Mg3Au2In (P4/mmm) by DFT (r2SCAN) => permittivity at 633 nm (ε1) -28, permittivity at 633 nm (ε2) 9.1
HfZrTi2P2 (I4mm) by DFT (r2SCAN) => interband ε2 (0.5 eV) 53, interband ε2 (0.75 eV) 31, interband ε2 (1 eV) 30, interband ε2 (1.25 eV) 30, interband ε2 (1.5 eV) 26, interband ε2 (2 eV) 20
TaNb3C2As2 (#156) by DFT (r2SCAN) => unscreened plasma energy of free electrons 5.11 eV, least unscreened plasma energy over polarisations 4.92 eV, lowest plasmon 21.40 eV, plasmonic quality −ε1/ε2 at 633 nm 0.05, sunlight absorbed by an opaque piece 43 %, daylight through a 10 nm film 24 %
AuZr2S4 (#227) by DFT (r2SCAN) => unscreened plasma energy of free electrons 2.87 eV, lowest plasmon 18.84 eV, sunlight absorbed by an opaque piece 66 %, daylight through a 10 nm film 38 %, mean interband ε2 from 800 to 2500 nm 2.3
YScNiRu (#216) by DFT (r2SCAN) => magnetisation 0.049 T, spin polarisation at Fermi level -5 %
CaRh2B2 (#139) by DFT (r2SCAN) => field gradient Vzz (Ca) -3.59 ×10²¹ V/m², field gradient's asymmetry (Ca) 0.00, quadrupole coupling size (Ca) 3.54 MHz, highest NQR line (Ca) 0.758 MHz, field gradient Vzz (Rh) 9.96 ×10²¹ V/m², field gradient's asymmetry (Rh) 0.00
Y2Pd12As7 (#147) by DFT (r2SCAN) => resistivity times mean free path along worst axis 32.2 ×10⁻¹⁶ Ω m²
Li4AlCr3O8 (#10) by r2SCAN+U => largest spin moment within a sphere 2.41 μB
Ta5VRu6 (Immm) by DFT (r2SCAN) => states at Fermi level with spin-orbit coupling 0.60 per eV per atom, cohesive energy with spin-orbit coupling 6.97 eV/atom
CdS (P63mc) by r2SCAN+rVV10 => gap slope with pressure 36.0 meV/GPa, theoretical gap slope with log volume -2.27 eV, theoretical least direct gap slope with log volume -2.27 eV, hydrostatic bulk modulus 63.1 GPa; vs experiment: CdS (wurtzite, P63mc): pressure slope of the gap 45 meV/GPa (direct gap), bulk modulus 62 GPa (298 K)
Ni5Ge (#12) by DFT (r2SCAN) => magnetisation 0.33 T, spin polarisation at Fermi level -55 %
NaLiPuCl6 (#163) by r2SCAN+rVV10 => energy above hull 0.0 meV/atom, cohesive energy 3.74 eV/atom, density 3.58 g/cm³, formation energy with spin-orbit coupling -2.158 eV/atom
C11H9NO2Se (#2) by r2SCAN+rVV10 => formation energy 0.0 eV per atom
VPd12Ga3 (#123) by DFT (r2SCAN) => magnetic moment 0.0 μB per atom
Mg3Ni2Ir3B (#189) by DFT (r2SCAN) => elastic constant (C11) 291 GPa, elastic constant (C12) 138 GPa, elastic constant (C13) 115 GPa, elastic constant (C33) 276 GPa, elastic constant (C44) 79.5 GPa
Ni2B (#12) by DFT (r2SCAN) => absorption of a small sphere in water (400 to 700 nm) 17 μm²/μm³, absorption of a small sphere in water (700 to 1350 nm) 5.4 μm²/μm³